{"formula": "adsorbate-free CoSi₂(111) cut to expose an intact Si-Co-Si sandwich layer", "case": "Cl atom (in BCl2; bonded to B, and to Si of the surface) of reacted BCl3 (split into BCl2 (on Co and Si) and Cl (on Co and Si)), coverage = 0.91/nm2", "xc": "r2SCAN+rVV10", "remark": "other products may be lower", "bond length Cl-B [Å]": 1.90, "bond length Cl-Si (to the surface) [Å]": 2.43, "height above the adsorbate-free surface's top heavy atom [Å]": 2.3}
{"formula": "bare a-InGaZnO₄", "case": "Cl atom (in BCl2; bonded to B, and to Zn of the surface) of reacted BCl3 (split into BCl2 (on O and Zn) and Cl (on Ga)), coverage = 0.86/nm2", "xc": "r2SCAN+rVV10", "remark": "one small patch, and a learned potential made the glass; other products may be lower", "bond length Cl-B [Å]": 1.90, "bond length Cl-Zn (to the surface) [Å]": 2.52, "height above the adsorbate-free surface's top heavy atom [Å]": 0.5}
{"formula": "Si(100)(2×1) with 0.5 ML OH and 0.5 ML H paired on each dimer, with OH confined to one side of the row", "case": "Cl atom (bonded to B; one of 3 alike) of intact adsorbed BCl3, coverage = 0.85/nm2", "xc": "r2SCAN+rVV10", "remark": "at best metastable, as a reacted form is lower", "bond length Cl-B [Å]": 1.85, "height above the adsorbate-free surface's top heavy atom [Å]": 0.5}
{"formula": "clean (0001) surface of cobalt", "case": "Cl atom (in BCl; bonded to B) of reacted BCl3 (split into BCl (on Co) and 2 × Cl (on Co)), coverage = 1.19/nm2", "xc": "r2SCAN+rVV10", "remark": "other products may be lower", "bond length Cl-B [Å]": 1.73, "height above the adsorbate-free surface's top heavy atom [Å]": 3.2}